crystal & space group & system & functional & remark & result \\
\hline
HfZrO4 & Pc & Si on Hf's site next to Si on Hf's site, an ordered alloy & HSE06 hybrid DFT & the host may rearrange around Si_Hf–Si_Hf(+2) & binding energy (Si_Hf⁺ + Si_Hf⁺ ⇌ (Si_Hf-Si_Hf)²⁺, positive if bound) 0.75 eV \\
c-diindium trioxide & - & Ge incorporated on the In sublattice neighboring interstitial H & HSE06 hybrid DFT & - & binding energy (Ge_In⁺ + H_i⁺ ⇌ (Ge_In-H_i)²⁺, positive if bound) -0.14 eV \\
monoclinic zirconium(IV) oxide & - & Cl incorporated on the O sublattice neighboring Sc incorporated on the Zr sublattice & HSE06 hybrid DFT & - & binding energy (EF at midgap, positive if bound) 0.71 eV; binding energy (EF at the CBM, positive if bound) 0.46 eV; binding energy (neutral defects, positive if bound) 4.98 eV \\
alpha-Al2O3 & R-3c & Ge on Al's site next to Ti on Al's site & r2SCAN meta-GGA & - & binding energy (Ge_Al⁺ + Ti_Al⁺ ⇌ (Ge_Al-Ti_Al)²⁺, positive if bound) -0.36 eV; binding energy (Ge_Al⁺ + Ti_Al⁰ ⇌ (Ge_Al-Ti_Al)⁺, positive if bound) 0.10 eV; binding energy (Ge_Al⁻ + Ti_Al⁰ ⇌ (Ge_Al-Ti_Al)⁻, positive if bound) 0.26 eV; binding energy (Ge_Al⁻ + Ti_Al⁻ ⇌ (Ge_Al-Ti_Al)²⁻, positive if bound) -0.20 eV \\